Simulation summary

Within r²SCAN+rVV10, Be3Mn4As2Te4 (P-4m2, tetragonal) is found to have a total magnetic moment per atom of 0.00 μB/atom.
Within DFT (r2SCAN), LiMgMn6O8 (Fm-3m) is found to have a total magnetic moment per atom of 0.60 μB/atom.
BaMnTe2 (P4/nmm, tetragonal) was studied in r²SCAN+rVV10, where its total magnetic moment per atom equals 0.00 μB/atom.
Within DFT-PBE, Mn5PtSn2 (P4/mmm, tetragonal) is found to have a total magnetic moment per atom of 0.00 μB/atom.